| crystal | symmetry | system | method | remark | surface formation energy [J/m2] |
|---|---|---|---|---|---|
| Ag9Cu | Pmmm | (110) surface, 9.3 Å film | PET-OMat-S (machine-learned potential) | - | 0.72 |
| Ni2TlSe2 | I4/mmm | (101) surface, 11.0 Å film | rVV10 | doubtful: it includes the strain energy of another functional's geometry | 0.55 |
| CHf4N3 (10-10) surface | #164 | t_film = 13.6 Å | HSE06 | doubtful: it includes the strain energy of another functional's geometry | 2.41 |
| BiNi (1 0 0) surface | #63 | t_film = 5.5 Å | HSE06 | doubtful: it includes the strain energy of another functional's geometry | 0.73 |
| Au2SnSrZn (1 0 0) surface | #119 | t_film = 8.8 Å | r²SCAN+SOC | doubtful: it includes the strain energy of another functional's geometry | 0.82 |
| Mn2SbTi (1 1 0) surface | #225 | t_film = 4.2 Å | r2SCAN | doubtful | 1.12 |
| Fe2NiSe4 (0 0 1) surface | #12 | t_film = 15.6 Å | N12 | doubtful: it includes the strain energy of another functional's geometry | 1.24 |
| NbNi4P2 | P42/mnm | (001) surface, 3.5 Å film | MACE-MPA-0 (machine-learned potential) | - | 1.86 |